First-principles data

formula & symmetry & system & theory & remark & result \\
\hline
ordered Hf0.5Zr0.5O2 & Pc, monoclinic & H interstitial defect (H(i)), polar orthorhombic phase, alternating Hf/Zr (001) layers, charge state +1 & r²SCAN & - & net Bader charge of one oxygen atom located 1.0 Å from the centre of the defect -1.36 e; net Bader charge of one oxygen atom located 2.0 Å from the centre of the defect -1.35 e; net Bader charge of one oxygen atom located 2.2 Å from the centre of the defect -1.33 e; net Bader charge of one zirconium atom located 2.4 Å from the centre of the defect 2.65 e; net Bader charge of one hafnium atom located 2.5 Å from the centre of the defect 2.65 e; mean Bader charge on 3 O atoms at 2.5 Å from the defect centre -1.34 e \\
reactant complex of the gas-phase reaction HN(CH3)2 + Si(OH)3(Si(OH)3) → SiH(OH)3 + Si(OH)3(N(CH3)2) & - & singlet; second reactant: a molecular model of an oxygen vacancy, which is an Si-Si bond; surface modeled: silica & ωB97X-D3(BJ) & - & entropy with respect to the infinitely separated reactants (298 K, 1 bar) -158.2 J/(mol K); nitrogen–hydrogen interatomic distance for the additional bond joining the reactants 1.71 Å; Mayer bond order of the additional N–H bond between the two reactants 0.13; Hirshfeld group charge Q of the atoms originating from the first reactant 0.13 e \\
Si-N cleavage reaction in silicon nitride wet etching by aqueous H2PO4⁻ (model cluster Si(NH2)2(OH)-NHSiH3) & - & associative attack at 1 molar etchant, with 3 more water molecules included explicitly & ωB97M-V/SMD//B3LYP-D4 & this method missed its lab check; ωB97M-V's Si-N barriers are far below those from measured etch rates & gas-phase ΔEel part of the activation Gibbs energy at 25 °C 63.7 kJ mol⁻¹; solvation part of ΔG_act (continuum model, T = 25 °C) -89.1 kJ mol⁻¹; vibrational zero-point term in the activation Gibbs energy at T = 25 °C 12.0 kJ mol⁻¹; finite-temperature enthalpy correction to the Gibbs free energy barrier (without ZPVE) at 25 °C -1.6 kJ mol⁻¹; entropic contribution (−TΔS‡) to the Gibbs free energy of activation at 25 °C 55.0 kJ mol⁻¹ \\
4H-CSi & - & Si interstitial (Si(i)), M_tot = 1 μ_B at q = +1, M_tot = 0 μ_B at q = 0 & HISS & a lower state was found; one charge is never the lowest (negative U); from an extrapolated curve; such barriers missed their lab check, and real ones can be far lower & hole capture barrier Eb (classical, CCD, initial charge state q = 0) 1.70 eV \\